First-principles data

r2SCAN+rVV10 gives the band of the antisymmetric Si-O stretch of O bonded to two Si (one mode per cell) at the reacting site after the step SiMe3(NMe2) → SiMe3* + NMe2* on bare low-quartz SiO2(0001) closed by Si-O-Si bridges (1.4 nm² cell) (remark: the product may have lower forms) an average length of the bonds undergoing the stretching vibration of 1.607 Å and an axial component of the bond's Cartesian interatomic force constant of 28.8 eV/Å².